DFT results

r2SCAN+rVV10//rev-vdW-DF2 run on the sublimation Cu3(C5ClF6N2)3(s) → Cu3(C5ClF6N2)3(g) (C5ClF6N2 has SMILES FC(F)(F)c1n[n-]c(C(F)(F)F)c1Cl), molecular crystal, space group P-1, 2 formula units per primitive cell, an ordered model of a disordered crystal (remark: the same calculation in rev-vdW-DF2 missed its lab check on differences between like compounds) finished: magnitude of the static lattice energy (vibrations neglected) = 208.7 kJ mol⁻¹, subl. enthalpy (298 K, ΔE_static − 2RT approximation) = 203.8 kJ mol⁻¹
transition-state theory on rev-vdW-DF2//r2SCAN+rVV10 run on amorphous Si3N4 with 4.3 NH2 and 4.3 NH per nm², reaction [C5H7O2]* + Hf(NEtMe)4 → NEtMe* + [C5H7O2]Hf(NEtMe)3 (Hf(NEtMe)4 = tetrakis(ethylmethylamido)hafnium) at a full inhibitor layer of acetylacetone (enol) (bound by Hacac + NH2* → C5H7O2* + NH3; 3.4 per nm²), less one molecule per cell,, 1.16 nm² cell, gas at 10 Pa (remark: not checked against measurements; crowded by its periodic images; from a constrained structure, not a true saddle; its edge-sharing tetrahedra may be unusually reactive; one patch of a glass that a learned potential made; the slab has a lower form; with estimated vibrations) finished: log10(k/s⁻¹) from the adsorbed state at 250 °C = -26.0